First-principles data

When tantalum at the silicon position in zinc-blende Ge<sub>0.5</sub>Si<sub>0.5</sub> is calculated with r²SCAN with HSE06 band edges (remark: spin-orbit coupling matters here, and is left out; less sure for a partly filled d or f shell), the (0/−1) thermodynamic transition level above the valence band edge is 0.79 eV and the (0/−1) thermodynamic transition level below the conduction band edge is 0.31 eV. We ran r²SCAN+rVV10 + spin-orbit coupling on interstitial vanadium inside the layer in free-standing monolayer 2H-MoTe2 (remark: such values missed their lab check) and found that its (−1/−2) thermodynamic transition level above the valence band edge is 1.62 eV, its (−1/−2) thermodynamic transition level below the conduction band edge is -0.59 eV and its (-1/-2) charge transition level relative to the vacuum level is -3.32 eV. When the coincidence interface of Ir(111) with N-terminated WC-type TaN(0001) (16:13 supercell match, relative rotation 13.9°, with the strain (2.7% and 2.7%) applied to TaN) is calculated with RPBE (remark: the same calculation in r2SCAN missed its lab check; an idealized interface; the parted face is only metastable), the work of adhesion is 1.47 J m⁻² and the work of separation, with each side retaining its own interfacial atoms is 2.06 J m⁻². When an isolated C⁰–N⁰ atom pair (most stable electronic state found, plus sign indicates excess positive charge on the N side) is calculated with scalar-relativistic r²SCAN, the dipole moment at R = 0.25 Å is -0.75 D, the dipole moment at R = 0.3 Å is -1.07 D, the dipole moment at R = 0.35 Å is -1.38 D, the dipole moment at R = 0.4 Å is -1.56 D, the dipole moment at R = 0.45 Å is -0.17 D and the dipole moment at R = 0.5 Å is 0.88 D. When the initial uptake of PH3 with no inhibitor on bare Si(100), with buckled dimers (p(2×2)) versus methylated amorphous SiO2 (a model of SiOCH), with 2.8 Si-CH3 and 1.4 OH per nm² (precursor at 10 Pa) is calculated with transition-state theory on r²SCAN+rVV10 (no better than guessing on published processes) (remark: this method missed its lab check on sticking probabilities; first steps on ideal surfaces, not a film's selectivity; one patch of a glass that a learned potential made; the slab may have a lower form; this approach missed its lab check on selectivity; uptake on bare Si may be too low), the log₁₀ of the uptake rate on bare Si relative to that on SiOCH (T = 400 °C) is 22.5. We ran ωB97M-V//ωB97X-D3(BJ) on gaseous TaPhF4 (name: tetrafluoro(phenyl)tantalum) and found that its proportion of Ta 5d character in the extra electron's orbital in the optimised anion structure is 52 %, its proportion of C 2p character in the extra electron's orbital in the optimised anion structure is 31 %, its proportion of F 2p character in the extra electron's orbital in the optimised anion structure is 10 %, its proportion of the added electron's orbital lying outside the occupied shells of the free atoms at the optimized anion geometry is 7 % and its r<sub>rms</sub> of the extra electron's orbital in the relaxed anion is 2.2 angstrom. We ran r²SCAN-D4//ωB97X-D3(BJ) on gaseous Sn(hmds)2 (name: bis(bis(trimethylsilyl)amido)tin) (remark: not checked against measurements) and found that its IE_v is 7.29 eV, its IP_ad is 7.01 eV, its EA_vert is 0.71 eV, its adiabatic electron affinity is 1.25 eV and its VDE of the anion is 1.52 eV. We ran BEEF-vdW on rev-vdW-DF2 geometries on an ordered monolayer of the amine C12H27N (R-NH2 → RNH2*, R = dodecyl) on α-Al<sub>2</sub>O<sub>3</sub> (surface orientation (0001), no adsorbates) (Γ = 2.56 molecules nm⁻², 1/cell) (remark: this kind of calculation missed its lab check; such changes were mostly too negative) and found that its WF shift vs. uncoated substrate (flat-band vacuum-level step) is -1.75 eV. We ran HSE06 on r²SCAN geometries on an In atom (bonded to 6 O; to 5 O without the defect; 3.95 Å from the defect) at an O vacancy (charge +2; the missing O was bonded to 1 In, 1 Ga and 1 Zn; nearest metals Ga at 2.1 Å, Zn at 2.1 Å, In at 2.5 Å, Ga at 3.0 Å and Zn at 3.4 Å) in InGaZnO<sub>4</sub> (amorphous) (remark: such values missed their lab check, which had only other elements; a learned potential made the glass) and found that its nuclear quadrupole interaction constant C_Q(¹¹⁵In) is -230 MHz. When the removal of one surface atom as GaCl3(g) on initially bare GaN(10-10) after substitution of 4.1 N per nm², each by 3 Cl (0.99 nm² surface cell) is calculated with rev-vdW-DF2//r²SCAN+rVV10 (remark: not checked against measurements; a rebuilt layer, which a real surface needn't reach; an upper bound), the lowest removal energy found among the sites, with any ligands supplied by the surface is 1.65 eV. When the titanium monosilicide(101) surface (Pnma, #62) (outer planes as cut: Si/TiSi/Ti/Ti at depths of 0.0/0.4/1.4/1.8 Å, axes: 6.5 × 3.6 × 5.0 Å) is calculated with r²SCAN+rVV10//rev-vdW-DF2 (remark: not checked against measurements), the E<sub>vac</sub> − E<sub>F</sub> is 4.78 eV. We ran PBE0-D3(BJ)//ωB97X-D3(BJ) on gaseous Si(OMe)3(OiPr) (name: isopropoxytrimethoxysilane) (remark: not checked against measurements) and found that its IE_v is 9.67 eV and its IP_ad is 9.09 eV. We ran DFT (LDA) on a (001)-oriented TiO<sub>2</sub>/SnO<sub>2</sub> superlattice in the rutile structure (alternating 1 and 1 cation planes, zero stress) (remark: not checked against measurements) and found that its excess energy over the rutile end members, 0.5 TiO<sub>2</sub> + 0.5 SnO<sub>2</sub> is 59.0 meV per formula unit. We ran DFT (PBEsol) on perovskite BaTiO<sub>3</sub> with 3 Ba replaced by Ca in a supercell of 8 formula units (one quasi-random cell, stress-free, space group Pmm2, pseudocubic axes a ≤ b ≤ c, single domain at 0 K and fixed strain) (remark: the same calculation in r2SCAN+rVV10 missed its lab check; the perovskite cell's tilts and polarity may come from its cation order; the cell is polar, so this may be a frozen ferroelectric's response) and found that its average static permittivity ⟨ε<sub>s</sub>⟩ is 116, its a-axis static dielectric constant is 166, its total (electronic + ionic) dielectric constant along b is 156 and its c-axis static κ is 25.1. We ran rev-vdW-DF2//r²SCAN+rVV10 on the reaction Zr* + 4 F* + 2 Si(CH3)3(OCH3)(g) → Zr vacancy + ZrF2(OCH3)2(g) + 2 SiF(CH3)3(g) at a top Zr atom (originally bonded to already come out onto the surface, 6.4 Å from its site, and has 6 F) on fluorine-terminated m-ZrO<sub>2</sub>(-111) with a F surface density of 18.0 nm⁻² (1.33 nm² supercell with the surface rebuilt) (remark: r2SCAN+rVV10 missed its lab check on which materials etch; the surface has many rebuilt forms, and lower ones may exist; the surface is metastable, as it has a lower form) and found that its total reaction energy per atom removed is 1.77 eV. We ran DD-RSH-CAM on vanadium at the silicon position in zinc-blende silicon carbide (remark: a lower state may be missing; a further charge may be stable; this method missed its lab check) and found that its highest stable charge state is 1 e and its minimum stable charge state is -1 e. When an O atom (bonded to 1 In, 1 Ga and 2 Zn; 3.12 Å from the defect) at interstitial H (charge +1; as a hydroxyl; nearest metals Zn at 2.4 Å, In at 2.5 Å, In at 2.8 Å, In at 3.0 Å and In at 3.1 Å) in amorphous phase of In-Ga-Zn-O with 5:1:3 cation stoichiometry is calculated with HSE06 on r²SCAN geometries (remark: such values missed their lab check; a learned potential made the glass), the ¹⁷O quadrupolar coupling constant C_Q is -1.81 MHz. We ran r²SCAN+rVV10 on the band of the Mo-Cl stretch of Cl bonded to Mo (mixed with the skeletal bend at Mo bonded to three Cl and two O; one mode per cell) at the reacting site after the step O-H* + O-MoCl4* → (O)2MoCl3* + HCl (earlier: MoCl5 binds at O-H and loses Cl as HCl) on amorphous SiO<sub>2</sub> with a surface OH density of 4.1 nm⁻² (cell area 1.5 nm²) (remark: such values missed their lab check in r2SCAN+rVV10; one small patch, and a learned potential made the glass; the product may have lower forms; less sure, as it couples to atoms that were held) and found that its vibrational frequency in the harmonic approximation is 420 cm⁻¹ and its ν̃_harm with H replaced by ²H is 419 cm⁻¹. When the reaction Si-H + H2S → Si-SH + H2 of one molecule with one Si-H bond in hydrogenated amorphous silicon nitride (SiN:H) with 20% H (modelled as Si44N62H26) (at one 1.48 Å bond picked as typical, with the attacked Si bonded to 2 H and 2 N, and the leaving H to 1 Si) is calculated with PBE0-D3(BJ) on r²SCAN+rVV10 geometries (remark: not checked against measurements; the glass is a bond-switching model; other bonds change too), the energy of the pre-reaction complex relative to the gas-phase molecule and the bare glass is 0.56 eV. We ran r²SCAN+rVV10 on Sc-doped tetragonal (P42/nmc) HfO<sub>2</sub> with Sc on 6.25% of cation sites and compensating vacancies on 1.56% of O sites (-2% biaxial strain relative to the polar phase's (111) plane, lowest-energy orientation for this phase, one Hf<sub>30</sub>Sc<sub>2</sub>O<sub>63</sub> SQS cell) (remark: the tetragonal cell is distorted, and is tetragonal only on average) and found that its volume per cation is 33.07 Å^3 and its average in-plane stress (positive = tensile, negative = compressive) is -0.4 GPa. We ran ωB97M-V/SMD//B3LYP-D4 with 12 explicit outer waters on the reaction of [Ga(H<sub>2</sub>O)<sub>6</sub>]³⁺ with C<sub>2</sub>H<sub>2</sub>N<sub>3</sub>⁻ in water to give [Ga(C<sub>2</sub>H<sub>3</sub>N<sub>3</sub>)(OH)(H<sub>2</sub>O)<sub>4</sub>]²⁺ and H<sub>2</sub>O (ligand, in any protonation state: 1,2,4-triazole) (remark: this method missed its lab check; the method's mean absolute error on like measurements is 1.8 log units) and found that its log stability constant (log₁₀ K) at 25 °C is 8.5 and its ΔG° of reaction at 25 °C is -48.8 kJ mol⁻¹. We ran PBEsol on r²SCAN geometries on slip by 1/2[1-10] on (111) in zinc telluride (F-43m, #216) (shuffle set, free-electron concentration of 2×10²⁰ cm⁻³) (remark: not checked against measurements) and found that its γ<sub>us</sub> (normal relaxation only) is 677 mJ/m². When the fcc Cu(111) / Si-terminated fluorite CoSi2(111) junction (bottom-up layer order, 9:4 surface-cell ratio, up to 0.5% applied strain, close-packed rows parallel) is calculated with DFT (r2SCAN) (remark: this method missed its lab check; an idealized interface), the work of adhesion between lower copper and upper CoSi<sub>2</sub> is 2.65 J m⁻². We ran r²SCAN+rVV10 on the reaction P-O + HF → P-F + H-O of one molecule with one P-O bond in phosphosilicate glass with one P to eight Si (modelled as Si32P4O74) (at one 1.55 Å bond picked as typical, with the attacked P bonded to 4 O, and the leaving O to 1 P and 1 Si at an angle of 147° to the bond) (remark: the glass is a bond-switching model; other bonds change too; the highest of 3 saddles; the H passes by way of another atom; a higher saddle may lie on the way) and found that its zero-point energy correction to the transition-state energy relative to the free gas and the empty glass is 0.01 eV. When an O atom (bonded to 3 La at 2.29 to 2.63 Å; 2.4 Å into the amorphous La2O3 from the interface) in a stack of a-La<sub>2</sub>O<sub>3</sub>/a-SiO<sub>2</sub> stack is calculated with PBEsol ΔSCF on HSE06 geometries (remark: atoms' shifts narrowly missed their lab check; one small model of the interface), the E<sub>B</sub> − ⟨E<sub>B</sub>⟩ for O 1s (average taken inside the amorphous La<sub>2</sub>O<sub>3</sub>) is -0.03 eV, the initial-state ΔBE(O 1s) vs. mean line in the a-La<sub>2</sub>O<sub>3</sub> interior is 0.01 eV and the core-hole screening contribution to the O 1s shift with respect to the average line in the interior of the amorphous La<sub>2</sub>O<sub>3</sub> is -0.04 eV. When Fe-doped tetragonal (P42/nmc) HfO<sub>2</sub> with Fe on 12.5% of cation sites and compensating vacancies on 3.12% of O sites (fully relaxed, single Hf<sub>28</sub>Fe<sub>4</sub>O<sub>62</sub> SQS) is calculated with DFT (PBEsol) (remark: not checked against measurements; the tetragonal cell is distorted, and is tetragonal only on average), the one third of the trace of the optical dielectric tensor is 5.46. We ran LAK on r²SCAN geometries on an O atom (bonded to 3 In and 1 Zn at 2.01 to 2.37 Å) in amorphous phase of In-Ga-Zn-O with 2:1:3 cation stoichiometry (quenched, defect-free, sample ID 2) (remark: such values missed their lab check; a learned potential made the glass) and found that its ¹⁷O quadrupolar coupling constant C_Q is 2.22 MHz. We ran ωB97M-V/SMD//B3LYP-D4 on the transition state in the aqueous cleavage of the Si-O bond of Si(CH3)3-OSi(OH)3 (a cluster model of a silylated oxide or low-k film) by HF2⁻ with NH4⁺ (3 further explicit waters, etchant at 1 mol/L, its parts already together, direct path with no adduct; at this point: Si-F forms, Si-O breaks and H transfer) and found that its Wiberg bond order between the central Si and the leaving O is 0.34, its q<sub>IAO</sub>(central Si) is 1.54 e, its IAO charge on the leaving O is -0.93 e and its Wiberg bond order of the Si–F bond being formed is 0.36. When a freestanding rutile-type GeO<sub>2</sub> (P42/mnm) nanosheet with (110) faces and a thickness of 4 cation layers (2×1 in-plane cell, uptake of 1 H<sub>2</sub>O per face per 36 Å²) is calculated with r²SCAN on r²SCAN+rVV10 geometries (remark: not checked against measurements), the energy relative to bulk rutile (P42/mnm) and isolated H<sub>2</sub>O at 0 K is 146.8 meV per cation. When gaseous MoOF2⁺ (doublet, cation of: difluorooxomolybdenum) is calculated with ωB97X-D3(BJ), the Mo–O distance is 1.613 angstrom, the distance from central Mo to ligand F is 1.787 angstrom, the F–Mo–F angle is 117 deg and the θ_F-Mo-O is 110 deg. We ran a collision-limit estimate on ωB97M(2)//PBE0-D3(BJ) with Lindemann falloff on the gas-phase reaction Sc(N(CH3)2)3 → Sc(N(CH3)2)2(CH3N) + CH3 (remark: not checked against measurements) and found that its log10 of the upper-bound first-order rate constant (s⁻¹) at 300 °C under 100 Pa of N<sub>2</sub> is -11.4. We ran HSE06 on r²SCAN geometries on an In atom (neighbours O at 2.11, 2.17, 2.17, 2.18 and 2.21 Å; nearest metal Ga at 3.11 Å; 2.64 Å from the defect) at an O vacancy holding one H (charge 0; as H on metal; the missing O was bonded to 3 In and 1 Zn; nearest metals Ga at 1.7 Å, In at 1.8 Å, In at 2.3 Å, Zn at 2.9 Å and In at 3.6 Å) in amorphous In-Ga-Zn oxide (In:Ga:Zn = 2:1:1) (remark: a learned potential made the glass; this form is never the stable one in HSE06) and found that its atomic s spin population ρ<sub>s</sub> in the PAW sphere is 0.005 electrons, its spin-up minus spin-down p occupancy of the atom's PAW sphere is 0.003 electrons and its d component of the site-projected spin magnetisation (PAW sphere) is 0.001 electrons.